Computed values

Formula  Symmetry  Case  Theory  Remark  Result
Ba2SrS3  P-3m1  Y substituting for Ba, 1 in 18  r2SCAN+D3(BJ)-ATM+SOC  doubtful: it includes the strain energy of another functional's geometry  ΔE_sub 0.62 eV
monoclinic Y3Cu4Si4  #12  -  HSE  -  near-Fermi-level density of states (DOS, window half-width ≈ 0.4 eV) 0.178 states/eV per atom
tetragonal Mg2RuPt9  #123  neutral B at an interstitial site, 24-atom cell, from the pure elements  OFR2  doubtful: it includes the strain energy of another functional's geometry  defect formation enthalpy ΔH_f 0.07 eV
CaY2Cu2Al7  C2/m  neutral C interstitial, 36-atom cell  r²SCAN  -  largest displacement of a host atom 0.427 Å